DFT results

a 3-atom Co cluster on α-cristobalite SiO2(101) with 2.4 OSiMe3 and 2.4 OH per nm², lowest heaped or upright form by r2SCAN+rVV10 (remark: may include a change of the surface itself; an atom lies within the surface) => minimum intra-cluster Co-Co bond length 2.19 Å, shortest bond length to surface H 1.76 Å, cluster charge by Bader (QTAIM) partitioning 0.32 e, Hirshfeld net spin population N↑ − N↓ of the cluster 5.1 μB, energy to detach the cluster from the support with its shape held frozen (positive if bound) 1.72 eV